DFT results

## Ru(0001), with a quarter layer of O in hcp hollows (2×2), C atom (bonded to 3 H and Al; one of 2 alike) of intact adsorbed AlMe2Cl, coverage 0.99 per nm²
r2SCAN on r2SCAN+rVV10 geometries results
Bader charge on C in the ground state: -0.73 e
Bader charge on core-ionised C, counting the hole's positive charge: -1.38 e
ΔN_Bader of the adsorbate (core-hole state minus ground state, overestimates charge transfer): 0.26

## bare Si(100) slab with p(2×2) dimer buckling, C atom (in CH3; bonded to 3 H, and to Si of the surface) of reacted AlMe3 (split into C2H6Al (on Si) and CH3 (on Si)), θ = 0.85 nm⁻²
r2SCAN on r2SCAN+rVV10 geometries results
remark: other products may be lower
Bader charge on C in the ground state: -0.62 e
Bader charge on core-ionised C, counting the hole's positive charge: -1.41 e
ΔN_Bader of the adsorbate (core-hole state minus ground state, overestimates charge transfer): 0.26

## a-SiO₂ with OH coverage of 4.1 nm⁻², C atom (in C4H12NSi; bonded to 3 H and N; one of 2 alike) of the adsorbed product of the step O-H* + SiMe2(NMe2)2 → O-SiMe2(NMe2)* + HNMe2, θ = 0.69 nm⁻²
r2SCAN on r2SCAN+rVV10 geometries results
remark: one small patch, and a learned potential made the glass; the surface is metastable, as it has a lower form; the product may have lower forms
Bader charge on C in the ground state: 0.34 e
Bader charge on core-ionised C, counting the hole's positive charge: -0.80 e
ΔN_Bader of the adsorbate (core-hole state minus ground state, overestimates charge transfer): 0.07
max–min spread in initial-state C 1s chemical shifts among like atoms: 0.17 eV

## pristine RuAl(110), C atom (bonded to 2 O and C, and to Ru of the surface) of intact adsorbed EtCOOH, θ = 1.00 nm⁻²
r2SCAN on r2SCAN+rVV10 geometries results
Bader charge on C in the ground state: 0.90 e
Bader charge on core-ionised C, counting the hole's positive charge: -0.01 e
ΔN_Bader of the adsorbate (core-hole state minus ground state, overestimates charge transfer): 0.82

## bare C54-TiSi2(001), C atom (bonded to H and 2 C, and to Ti of the surface) of intact adsorbed HfCp(NMe2)3, coverage 0.64 per nm²
r2SCAN on r2SCAN+rVV10 geometries results
remark: the thin slab distorts; the surface is metastable, as it has a lower form; partly dissociated, with a bond stretched by over 18%
Bader charge on C in the ground state: -0.17 e
Bader charge on core-ionised C, counting the hole's positive charge: -1.34 e
ΔN_Bader of the adsorbate (core-hole state minus ground state, overestimates charge transfer): 0.55

## clean Ir(111) surface, C atom (in C14H17Ru; bonded to C and Ru, and to 3 Ir of the surface) of reacted Ru(EtCp)2 (split into C14H17Ru (on Ir) and H (on Ir)), θ = 0.98 nm⁻²
r2SCAN on r2SCAN+rVV10 geometries results
remark: other products may be lower
Bader charge on C in the ground state: -0.39 e
Bader charge on core-ionised C, counting the hole's positive charge: -1.02 e
ΔN_Bader of the adsorbate (core-hole state minus ground state, overestimates charge transfer): 1.15

## clean Co(0001) surface, C atom (in C2H5; bonded to 2 H and C, and to 3 Co of the surface) of reacted GaEt3 (split into C4H10Ga (on Co) and C2H5 (on Co)), θ = 1.19 nm⁻²
r2SCAN on r2SCAN+rVV10 geometries results
remark: other products may be lower
Bader charge on C in the ground state: -0.41 e
Bader charge on core-ionised C, counting the hole's positive charge: -1.16 e
ΔN_Bader of the adsorbate (core-hole state minus ground state, overestimates charge transfer): 0.70

## amorphous Al2O3 with 7.2 OH per nm², C atom (bonded to H and 2 C) of intact adsorbed acetylacetone (enol), coverage 0.90 per nm²
r2SCAN on r2SCAN+rVV10 geometries results
remark: one small patch, and a learned potential made the glass; the surface is metastable, as it has a lower form
Bader charge on C in the ground state: 0.12 e
Bader charge on core-ionised C, counting the hole's positive charge: -1.26 e
ΔN_Bader of the adsorbate (core-hole state minus ground state, overestimates charge transfer): 0.10

## clean Si-Co-Si trilayer-terminated CoSi₂(111), C atom (bonded to 3 H and Si; one of 3 alike) of intact adsorbed SiMe3(OH), θ = 0.91 nm⁻²
r2SCAN on r2SCAN+rVV10 geometries results
Bader charge on C in the ground state: -0.76 e
max–min spread in initial-state C 1s chemical shifts among like atoms: 0.27 eV

## clean Mo(110) surface, C atom (bonded to H and 2 C, and to 3 Mo of the surface) of intact adsorbed HfCp2Me2, θ = 0.89 nm⁻²
r2SCAN on r2SCAN+rVV10 geometries results
remark: partly dissociated, with a bond stretched by over 18%; at best metastable, as a reacted form is lower
Bader charge on C in the ground state: -0.38 e
Bader charge on core-ionised C, counting the hole's positive charge: -1.20 e
ΔN_Bader of the adsorbate (core-hole state minus ground state, overestimates charge transfer): 0.81

## bare TiN(100), C atom (in C8H10O2Ru; bonded to 3 H and C; 3.3 Å above the adsorbate-free surface's top heavy atom) of the adsorbed product of the step Ru(dmbd)(CO)3 → Ru(dmbd)(CO)2* + CO* (dmbd = 2,3-dimethylbutadiene), coverage 0.86 per nm²
r2SCAN on r2SCAN+rVV10 geometries results
remark: the product may have lower forms
Bader charge on C in the ground state: 0.03 e
Bader charge on core-ionised C, counting the hole's positive charge: -1.13 e
ΔN_Bader of the adsorbate (core-hole state minus ground state, overestimates charge transfer): 0.59

## pristine GaN(101̄0), C atom (bonded to H and 2 C; one of 5 alike) of intact adsorbed aniline, θ = 1.01 nm⁻²
r2SCAN on r2SCAN+rVV10 geometries results
Bader charge on C in the ground state: -0.07 e
Bader charge on core-ionised C, counting the hole's positive charge: -1.24 e
ΔN_Bader of the adsorbate (core-hole state minus ground state, overestimates charge transfer): 0.20
max–min spread in initial-state C 1s chemical shifts among like atoms: 0.25 eV

## (1̄11)-oriented monoclinic HfO₂ after surface hydroxylation (2.3 × 10¹⁴ terminal and 2.3 × 10¹⁴ bridging OH groups/cm²), C atom (bonded to 2 O and C) of intact adsorbed acetic acid, θ = 0.76 nm⁻²
r2SCAN on r2SCAN+rVV10 geometries results
remark: at best metastable, as a reacted form is lower
Bader charge on C in the ground state: 1.63 e

## clean W(110) surface, C atom (bonded to H, 2 C and Hf; one of 5 alike) of intact adsorbed HfCp(NMe2)3, θ = 0.88 nm⁻²
r2SCAN on r2SCAN+rVV10 geometries results
remark: the hole is probably overscreened in this small cell; a charge-transfer final state, so the main line may lie higher
Bader charge on core-ionised C, counting the hole's positive charge: -1.29 e
ΔN_Bader of the adsorbate (core-hole state minus ground state, overestimates charge transfer): 0.80